At the HSE06 level, triclinic MoW₂FeS₄ (P-1) (remark: doubtful: it includes the strain energy of another functional's geometry) shows a Mo₃FeS₄–W₃FeS₄ mixing energy (P-1 endmembers as reference) of -8.491 meV atom⁻¹.